crystal, symmetry, case, functional, remark, result
zinc-blende GaAs, F-43m, "interstitial B, charge -1", HSE06 hybrid DFT, "from a small supercell, whose images affect the defect strongly", on-site force constant of B (softest direction) 11.7 eV/Å²; on-site force constant of B (intermediate direction) 15.4 eV/Å²; on-site force constant of B (stiffest direction) 16.9 eV/Å²
amorphous SiO2 bearing 2.1 trimethylsiloxy (OSiMe3) groups and 2.1 OH per nm², -, "O atom (in C5H8O2; bonded to H and C; donating an H bond to O) of reacted acetylacetone (enol) (turned into C6H11O2 (with CH3 from the slab, on Si)), adsorbate coverage of 0.69 per nm²", HSE06 ΔSCF on r²SCAN+rVV10 geometries, "its lab check passed, but had no case like this; one small patch, and a learned potential made the glass; the surface is metastable, as it has a lower form; other products may be lower", "core-level O 1s binding energy (from the vacuum level of the adsorbate-free surface, calibrated to one measured line) 537.72 eV; core-level O 1s binding-energy shift (relative to the substrate's own line) 0.18 eV"
"bare tetragonal SrTiO3(001), TiO2-ended", -, "ordered monolayer of the alcohol C8H18O (R-OH → RO* + H*, R = octyl, H* on a surface anion)", r²SCAN+rVV10 on rev-vdW-DF2 geometries, this kind of calculation missed its lab check, packing density with the lowest energy per molecule (out of 3.3 and 4.95) 3.30 molecules/nm²
amorphous In-Zn mixed oxide with a molar In-to-Zn ratio of 2:1, -, "Zn atom (bonded to 4 O; 3.39 Å from the defect) at an O vacancy holding two H (charge +2; as one H on metal and a hydroxyl; the missing O was bonded to 4 In; nearest metals In at 1.9 Å, In at 2.0 Å, In at 2.4 Å, In at 2.6 Å and In at 3.3 Å)", r2SCAN meta-GGA, such values missed their lab check; a learned potential made the glass; includes a lasting rearrangement of the glass, quadrupole coupling C_Q of ⁶⁷Zn 14.6 MHz; field-gradient asymmetry η 0.78
amorphous In-Zn mixed oxide with a molar In-to-Zn ratio of 1:5, -, "O atom (bonded to 1 In and 2 Zn at 1.90 to 2.09 Å), no defects, quench #3", HSE06 on r²SCAN geometries, such values missed their lab check; a learned potential made the glass, quadrupole coupling C_Q of ¹⁷O 2.68 MHz
rutile (titanium(IV) oxide), -, "Ti-site Ni (NiTi), charge -1, spin 1/2, about C2h symmetry, nucleus: Ni with 6 O at 1.91 to 2.05 Å, part of the defect and with the most spin", r²SCAN on HSE06 geometries, -, net spin on the atom (in its Voronoi cell) 0.912 electrons
amorphous In-Ga mixed oxide with a molar In-to-Ga ratio of 3:1, -, "Ga atom (bonded to 4 O; 3.95 Å from the defect) at interstitial H (charge +1; as a hydroxyl; nearest metals Ga at 2.4 Å, In at 2.6 Å, In at 2.7 Å, In at 3.4 Å and In at 3.6 Å)", r2SCAN meta-GGA, "such values missed their lab check; a learned potential made the glass; the sign means little, as η is near 1", quadrupole coupling C_Q of ⁷¹Ga -19.1 MHz; field-gradient asymmetry η 0.97
Rh(Me-amd)(CO)2 adsorbed on Rh(111) precovered with 1.9 Me-amd per nm², -, "1.57 nm² cell, Me-amd: N,N'-dimethylacetamidinate", r²SCAN+rVV10//rev-vdW-DF2, the same calculation in rev-vdW-DF2 missed its lab check on clean surfaces; a ligand is bound by another atom than usual; the slab's lower magnetic state isn't used; it binds differently on the clean surface, change in adsorption energy from the clean surface (positive if weaker) 0.22 eV
La2Hf2O7 with an amorphous structure, -, "reaction Hf-O + NH3 → Hf-NH2 + H-O of one molecule with one Hf-O bond, no molecule present, typical Hf–O site, d = 2.02 Å, attacked Hf coordinated by 6 O, leaving O by 2 Hf and 1 La making 104° and 138° with the bond", r²SCAN+rVV10, a learned potential made the glass, Bader charge of the attacked Hf 2.62 e; Bader charge of the leaving O -1.32 e
an α-In2Se3-type monolayer of GaInSeTe2 (Te-Ga-Se-In-Te from the bottom), -, "the polar form is the one with its fourfold metal below, in a form with sixfold metals and the middle anion centred (AbCaB), on the polar form's lattice", r2SCAN meta-GGA, "not checked against measurements; the gap closes away from the polar form, so it's sensitive to the k-mesh", energy relative to the polar form 865.38 meV per 5-atom cell
Al3InP4, "P-43m, no. 215", "Al-site W (WAl), ordered phase of the alloy", HSE06 hybrid DFT, -, "distance from the W atom to its nearest neighbour, P (charge +2) 2.34 Å; displacement of the W atom from the lattice site (charge +2) 0.02 Å; distance from the W atom to its nearest neighbour, P (charge +1) 2.37 Å; displacement of the W atom from the lattice site (charge +1) 0.01 Å; distance from the W atom to its nearest neighbour, P (charge 0) 2.41 Å; displacement of the W atom from the lattice site (charge 0) 0.01 Å"
cyclo[CH2CH2CH2CH2CH2CH2CH2CH2] adsorbed on Al/Cu-terminated θ-CuAl2(101), -, -, optB88-vdW//rev-vdW-DF2, the same calculation in rev-vdW-DF2 missed its lab check, adsorption energy (negative if bound) -0.63 eV; formation energy (against CH4(g) and H2(g)) 4.83 eV